Calculated properties

Within r2SCAN meta-GGA, the copper gallium germanide Cu4GaGe in Imma is found to have a density of states within about 0.4 eV of the Fermi energy of 0.215 states/eV per atom.
Within HSEsol, the point defect Cl_Se in lanthanum platinum selenide La2PtSe in R-3m (1 in 7) is found to have a density of states within about 0.4 eV of the Fermi energy of 0.557 states/eV per atom.